{"compound": "melt-quenched amorphous GeSeS (atomic ratio Ge:Se:S = 17:63:20)", "method": "r2SCAN", "remark": "a learned potential made the glass", "static dielectric constant": 6.94}
{"compound": "amorphous Hf73Ti15Si12 oxide", "method": "r²SCAN with HSE06's shift", "remark": "a learned potential made the glass", "theoretical Tauc gap [eV]": 4.59, "refractive index at 633 nm": 2.028}
{"compound": "amorphous Zr65Hf27Ge8 oxide", "method": "r²SCAN+rVV10", "remark": "a learned potential made the glass", "density [g/cm³]": 6.478, "Young's modulus [GPa]": 120, "mean coordination of the cations": 6.33, "mean bond length [Å]": 2.108, "formation energy [eV/atom]": -3.51}
{"compound": "amorphous La73Hf27 oxynitride with 6% N", "method": "r2SCAN", "remark": "a learned potential made the glass", "static dielectric constant": 24.2}
{"compound": "melt-quenched amorphous Hf–O–N (38 at.% Hf, 34.1 at.% O and 27.9 at.% N)", "method": "r2SCAN", "remark": "a learned potential made the glass", "static dielectric constant": 23.1}
{"compound": "melt-quenched amorphous SiN0.205 (ρ = 2.395 g/cm³)", "method": "r²SCAN with HSE06's shift", "remark": "a learned potential made the glass; this method failed a lab check: refractive index", "refractive index at 633 nm": 3.914}
{"compound": "amorphous Zn58Ga26Sn16 oxide", "method": "r²SCAN with HSE06's shift", "remark": "a learned potential made the glass", "refractive index at 633 nm": 2.000}
{"compound": "melt-quenched amorphous Zr26.6W5.1O68.4", "method": "r²SCAN with HSE06's shift", "remark": "a learned potential made the glass", "theoretical Tauc gap [eV]": 4.08, "refractive index at 633 nm": 2.167}
{"compound": "melt-quenched amorphous AsSbTeSe (atomic ratio As:Sb:Te:Se = 10:24:58:8)", "method": "r²SCAN+rVV10", "remark": "a learned potential made the glass", "density [g/cm³]": 5.679, "Young's modulus [GPa]": 20.5, "mean coordination": 2.50, "mean bond length [Å]": 2.802, "formation energy [eV/atom]": 0.0308}
{"compound": "amorphous Sn54Mg30Zn16 oxide", "method": "r²SCAN+rVV10", "remark": "a learned potential made the glass", "density [g/cm³]": 5.671, "Young's modulus [GPa]": 123, "mean coordination of the cations": 5.30, "mean bond length [Å]": 2.045, "formation energy [eV/atom]": -2.01}
{"compound": "melt-quenched amorphous GeSbTe (atomic ratio Ge:Sb:Te = 49:19:32)", "method": "r²SCAN+rVV10", "remark": "a learned potential made the glass", "density [g/cm³]": 5.635, "Young's modulus [GPa]": 38.5, "mean coordination": 3.23, "mean bond length [Å]": 2.658, "formation energy [eV/atom]": 0.0957}
{"compound": "melt-quenched amorphous Si–B–O–N (24.1 at.% Si, 14.8 at.% B, 42.8 at.% O and 18.3 at.% N)", "method": "r2SCAN", "remark": "a learned potential made the glass", "static dielectric constant": 4.59}
{"compound": "amorphous Ge17Te75Se8", "method": "r²SCAN+rVV10", "remark": "a learned potential made the glass", "density [g/cm³]": 5.364, "Young's modulus [GPa]": 19.0, "mean coordination": 2.45, "mean bond length [Å]": 2.691, "formation energy [eV/atom]": 0.0576}
{"compound": "melt-quenched amorphous Zr18Hf15.3O66.7", "method": "r²SCAN+rVV10", "remark": "a learned potential made the glass", "density [g/cm³]": 7.140, "Young's modulus [GPa]": 132, "mean coordination of the cations": 6.38, "mean bond length [Å]": 2.118, "formation energy [eV/atom]": -3.67}
{"compound": "melt-quenched amorphous Hf–La–O–N (26.9 at.% Hf, 11.5 at.% La, 42.5 at.% O and 19.1 at.% N)", "method": "r²SCAN with HSE06's shift", "remark": "a learned potential made the glass", "theoretical Tauc gap [eV]": 3.70, "refractive index at 633 nm": 2.290}
{"compound": "melt-quenched amorphous AsSbTeSe (atomic ratio As:Sb:Te:Se = 6:17:40:37)", "method": "r²SCAN+rVV10", "remark": "a learned potential made the glass", "density [g/cm³]": 5.329, "Young's modulus [GPa]": 17.8, "mean coordination": 2.42, "mean bond length [Å]": 2.684, "formation energy [eV/atom]": -0.0148}
{"compound": "melt-quenched amorphous Ga28.3In7.8Zn4.9O59", "method": "r²SCAN+rVV10", "remark": "a learned potential made the glass", "density [g/cm³]": 5.602, "Young's modulus [GPa]": 107, "mean coordination of the cations": 4.73, "mean bond length [Å]": 1.964, "formation energy [eV/atom]": -1.90}
{"compound": "a-ZrTiB (atomic ratio Zr:Ti:B = 59:16:25)", "method": "r2SCAN", "remark": "a learned potential made the glass", "density [g/cm³]": 5.939, "mean coordination": 11.6, "mean bond length [Å]": 2.918, "formation energy [eV/atom]": -0.153}
{"compound": "amorphous Zr52Sr33La15 oxide", "method": "r²SCAN with HSE06's shift", "remark": "a learned potential made the glass", "theoretical Tauc gap [eV]": 5.12, "refractive index at 633 nm": 2.011}
{"compound": "melt-quenched amorphous GeAsTe (atomic ratio Ge:As:Te = 38:31:31)", "method": "r²SCAN with HSE06's shift", "remark": "a learned potential made the glass; this method failed a lab check: Tauc gap, between like materials", "theoretical Tauc gap [eV]": 0.282}
{"compound": "melt-quenched amorphous Hf17.7Ta10.1Ti3.8O68.4", "method": "r2SCAN", "remark": "a learned potential made the glass", "static dielectric constant": 19.9}
{"compound": "melt-quenched amorphous Hf19.3Al10.9Ti4.9O64.9", "method": "r²SCAN+rVV10", "remark": "a learned potential made the glass", "density [g/cm³]": 7.212, "Young's modulus [GPa]": 146, "mean coordination of the cations": 5.83, "mean bond length [Å]": 2.016, "formation energy [eV/atom]": -3.52}
{"compound": "melt-quenched amorphous Sn20.8Ga7.9Al7.2O64.2", "method": "r²SCAN with HSE06's shift", "remark": "a learned potential made the glass", "refractive index at 633 nm": 1.975}
{"compound": "melt-quenched amorphous Al24.3Hf7.1Ti6O62.6", "method": "r²SCAN+rVV10", "remark": "a learned potential made the glass", "density [g/cm³]": 4.811, "Young's modulus [GPa]": 149, "mean coordination of the cations": 5.10, "mean bond length [Å]": 1.907, "formation energy [eV/atom]": -3.34}